DFT results

With PBEsol+DMFT, we obtain for MnNi<sub>5</sub>Ga<sub>4</sub> (space group P4/mmm, No. 123) (at 10 GPa) a largest lasting moment of a d shell in the paramagnet of 3.491 μB and a largest instantaneous moment of a d shell of 3.652 μB.